DFT results

crystal & system & theory & remark & change in adsorption energy from the clean surface (positive if weaker) [eV] \\
\hline
H adatom on Mo(110) precovered with 1.1 C$_{6}$H$_{6}$ per nm² & 1.75 nm² surface supercell & r2SCAN+rVV10//rev-vdW-DF2 & the same calculation in rev-vdW-DF2 missed its lab check on clean surfaces; the clean surface's cell may differ in width & -0.02 \\